LAK on r²SCAN geometries gives an In atom (bonded to 5 O; 2.65 Å from the defect) at interstitial H (charge -1; as a hydroxyl; nearest metals Zn at 2.6 Å, In at 2.6 Å, In at 2.7 Å, In at 2.8 Å and In at 2.8 Å) in amorphous In-Zn mixed oxide with a molar In-to-Zn ratio of 5:1 (remark: such values missed their lab check, which had only other elements; a learned potential made the glass; it may ionize in a larger cell; metals trap two of the electrons, and in HSE06 such forms are almost never as stable as charge +1; includes a lasting rearrangement of the glass) a quadrupole coupling constant C_Q of ¹¹⁵In of 315 MHz.

r2SCAN predicts that an In atom (bonded to 5 O; 3.13 Å from the defect) at an O vacancy (charge 0; the missing O was bonded to 1 In, 1 Ga and 1 Zn; nearest metals Zn at 1.5 Å, Ga at 1.7 Å, In at 2.5 Å, In at 3.1 Å and Ga at 3.4 Å) in amorphous indium gallium zinc oxide with an atomic ratio of In:Ga:Zn = 3:2:1 (remark: such values missed their lab check, which had only other elements; a learned potential made the glass) has a quadrupole coupling constant C_Q of ¹¹⁵In of -400 MHz and a ηQ of 0.23.

LAK on r²SCAN geometries predicts that an In atom (bonded to 5 O; to 6 O without the defect; 2.52 Å from the defect) at an O vacancy holding one H (charge -1; as H on metal; the missing O was bonded to 1 In and 3 Ga; nearest metals Ga at 1.8 Å, Ga at 2.0 Å, In at 2.5 Å, Ga at 2.5 Å and Ga at 3.1 Å) in amorphous In-Ga-Zn oxide (In:Ga:Zn = 1:4:1) (remark: such values missed their lab check, which had only other elements; a learned potential made the glass; metals trap two of the electrons, and in HSE06 such forms are almost never as stable as charge +1) has a quadrupole coupling constant C_Q of ¹¹⁵In of 195 MHz.

r2SCAN predicts that an In atom (bonded to 5 O and 1 H; to 5 O without the defect; 2.32 Å from the defect) at an O vacancy holding one H (charge -1; as H on metal; the missing O was bonded to 4 In; nearest metals In at 1.7 Å, In at 2.3 Å, In at 2.4 Å, In at 2.7 Å and In at 3.2 Å) in amorphous In-Ga mixed oxide with a molar In-to-Ga ratio of 3:1 (remark: such values missed their lab check, which had only other elements; a learned potential made the glass; it may ionize in a larger cell; metals trap two of the electrons, and in HSE06 such forms are almost never as stable as charge +1; the sign means little, as η is near 1) has a quadrupole coupling constant C_Q of ¹¹⁵In of -164 MHz and a ηQ of 0.99.